| crystal | space group | system | theory | remark | result |
|---|---|---|---|---|---|
| amorphous InGaZnO4 with 6.9 OH per nm² | - | reaction O-HfCl3* + H2O → O-HfCl2(OH)* + HCl (co-reactant's ligand exchange; following O-H* + HfCl4 → O-HfCl3* + HCl; the grafted Hf is bonded to one O and one OH of the surface), 1.16 nm² cell | transition-state theory on ωB97M-V//r2SCAN+rVV10 | r2SCAN+rVV10 missed its lab check on barriers; a higher saddle may lie on the way; one patch of a glass that a learned potential made; other bonds change too; the products lie above the transition state; the reference surface relaxed to a lower form; the saddle may be that of another motion | log10 of the rate in s⁻¹ per unoccupied site for gas-phase reactant at 1 Torr crossing the barrier at 400 °C 3.8; common logarithm of the rate constant in s⁻¹ for the adsorbed reactant to cross the barrier at 100 °C -2.4; common logarithm of the rate constant in s⁻¹ for the adsorbed reactant to cross the barrier at 200 °C 1.1; common logarithm of the rate constant in s⁻¹ for the adsorbed reactant to cross the barrier at 300 °C 3.3; common logarithm of the rate constant in s⁻¹ for the adsorbed reactant to cross the barrier at 400 °C 4.9 |
| 4H-silicon carbide | - | scandium substitutional on silicon complexed with a magnesium substitutional on silicon (Sc(Si)–Mg(Si)), 4H polytype, charge 0, spin 3/2, on the hexagonal site of Si and the quasi-cubic site of Si, about Cs symmetry, nucleus: C with 3 Si at 1.85 to 1.86 Å and 1 Mg at 2.11 Å, 3.29 Å from the atom with the most spin, mean of 2 alike | r2SCAN on HSE06 geometries | the ground state is unsure | Voronoi spin population of the atom 0.380 electrons |
| Zr₂Al₂O₇ in non-crystalline form | - | reaction Zr-O + NH3 → Zr-NH2 + H-O of one molecule with one Zr-O bond, single representative site, r(Zr–O) = 2.17 Å, 8 O on the attacked Zr, 1 Al + 2 Zr on the leaving O, angles to the bond 97°/112° | PBE0-D3(BJ) on r2SCAN+rVV10 geometries | not checked against measurements; a learned potential made the glass; other bonds change too; the search is unsure in glasses with a metal | pre-reactive complex energy relative to the separated reactants (free molecule and empty glass) 1.12 eV |
| β-silicon nitride | - | oxygen interstitial complexed with a hafnium substitutional on silicon (Oᵢ–Hf(Si)), net charge 0 e | r2SCAN | - | N Bader charge (one atom, 1.5 Å from the defect center) -1.43 e; N Bader charge averaged over 2 atoms located 2.2 Å from the center of the defect -2.13 e; Si Bader charge averaged over 2 atoms located 2.8 Å from the center of the defect 3.08 e; N Bader charge (one atom, 2.8 Å from the defect center) -2.29 e; N Bader charge (one atom, 2.9 Å from the defect center) -2.14 e; Si Bader charge averaged over 2 atoms located 3.0 Å from the center of the defect 3.08 e |
| ZrC | Fm-3m | dissolved Sc, rich limits set by the pure elements or spontaneous vacancies, ignoring other compounds | RPBE on r2SCAN geometries | the same calculation in r2SCAN missed its lab check; this route is in doubt | activation energy for Zr-vacancy-mediated diffusion at equilibrium under Zr-rich conditions, referenced to the most stable site 10.97 eV; Q (V_Zr mechanism, equilibrium, C-rich, from the most stable site) 10.10 eV |
| wurtzite gallium(III) nitride | #186 | platinum interstitial (Ptᵢ), charge +1, spin 1/2, about C1 symmetry, nucleus: N with 3 Ga at 1.90 to 2.05 Å and 1 Pt at 1.97 Å, 1.97 Å from the atom with the most spin | HSE06 | - | a_iso(¹⁴N) 9.77 MHz; dipolar hyperfine coupling T of ¹⁴N (A∥ = A_iso + 2T) 12.4 MHz; ¹⁴N quadrupole coupling constant e²qQ/h -1.34 MHz; asymmetry parameter η 0.53; Voronoi spin population of the atom 0.239 electrons; PAW-sphere s spin population of the atom 0.006 electrons |
| atomic Ir on IrSi(011), Si termination, axis convention b < a < c, precovered by 16.5 Si per nm² | - | in-plane cell area 1.57 nm² | r2SCAN+rVV10//rev-vdW-DF2 | the same calculation in rev-vdW-DF2 missed its lab check on clean surfaces; the surface itself rearranges | formation energy with respect to Ir(s) -1.10 eV; weakening of adsorption relative to the clean surface (positive if weaker) -2.43 eV |
| surface reaction SiCl₂I_ads → SiCl₂_ads + I_ads on CoSi₂(110), Co/Si termination | - | - | RPBE//rev-vdW-DF2 | - | transition-state energy relative to the adsorbed reactant 0.13 eV |